DFT results

With r2SCAN+SOC, we obtain for a neutral Al monovacancy (V_Al) (next to 8 Al and 4 Ti) in Al4MoTi [I-4m2, #119] (48-site supercell, all Δμ = 0 relative to the elemental phases) (remark: doubtful: it includes the strain energy of another functional's geometry) an E_f of 1.83 eV.
With PBEsol, we obtain for a neutral S-on-Si antisite in Cs2SiS3 [C2/m] (36-atom cell, from the pure elements) an E_f of 3.61 eV.
With SevenNet-0 (machine-learned potential), we obtain for a neutral N interstitial in Hf4O [R-3] (30-atom cell, O-rich) an E_f of -3.38 eV.
Calculations on a neutral Se monovacancy (V_Se) (next to 3 Ga and 3 In) in GaIn4Te3Se2 [Cm, #8] (30-site supercell, all Δμ = 0 relative to the elemental phases) with r²SCAN (remark: doubtful: it includes the strain energy of another functional's geometry) yield an E_f of 1.36 eV.
Calculations on a neutral P monovacancy (V_P) (next to 2 Ga and 2 In) in Ga2In6P3As5 [P1, #1] (32-site supercell, all Δμ = 0 relative to the elemental phases) with HSE06 (remark: doubtful: it includes the strain energy of another functional's geometry) yield an E_f of 3.10 eV.
With r2SCAN+SOC, we obtain for a neutral Al-on-Au antisite (4-fold site) in LaAu4ZnAl2 [R-3m] (32-atom cell, from the pure elements) an E_f of 0.84 eV.
Calculations on a neutral Zn monovacancy (V_Zn) in ZnPd6W [P4/mmm, #123] (32-site supercell, all Δμ = 0 relative to the elemental phases) with PBEsol yield an E_f of 2.33 eV.
With r²SCAN, we obtain for a neutral Rh monovacancy (V_Rh) in AuPtRh2Mg4 [R-3m, #166] (32-site supercell, all Δμ = 0 relative to the elemental phases) an E_f of 0.91 eV.
Calculations on a neutral N monovacancy (V_N) in HfTi3CN3 [Pm-3m, #221] (32-site supercell, all Δμ = 0 relative to the elemental phases) with BEEF-vdW (remark: doubtful: it includes the strain energy of another functional's geometry) yield an E_f of 2.82 eV.
Calculations on a neutral Al-on-Au antisite in Sr2AuAl [R3m] (52-atom cell, from the pure elements) with LDA (remark: doubtful: it includes the strain energy of another functional's geometry) yield an E_f of 1.13 eV.
Calculations on a neutral Hg-on-S antisite (Hg_S) (next to 1 Hg and 3 Mg) in ZnHg2Mg2S5 [Cm, #8] (30-site supercell, all Δμ = 0 relative to the elemental phases) with BLYP yield an E_f of 3.70 eV.
Calculations on neutral interstitial Ar (Ar_i) in Y6P5As [C2/m, #12] (36-site supercell, all Δμ = 0 relative to the elemental phases) with HSE06 (remark: doubtful: it includes the strain energy of another functional's geometry) yield an E_f of 6.70 eV.
With PBEsol, we obtain for a neutral Rh monovacancy (V_Rh) in Bi4Au2Rh [C2/m, #12] (28-site supercell, all Δμ = 0 relative to the elemental phases) an E_f of 0.40 eV.
Calculations on a neutral P monovacancy (V_P) in AuSrP [Pmmm, #47] (24-site supercell, all Δμ = 0 relative to the elemental phases) with r²SCAN yield an E_f of 1.52 eV.
With PBEsol, we obtain for a neutral O monovacancy (V_O) in MgSr3O [Pm-3m, #221] (40-site supercell, all Δμ = 0 relative to the elemental phases) (remark: doubtful) an E_f of 5.85 eV.
With r²SCAN, we obtain for a neutral Sb monovacancy (V_Sb) (site 3 of 3) in Al4PSb3 [R3m, #160] (32-site supercell, all Δμ = 0 relative to the elemental phases) an E_f of 3.86 eV.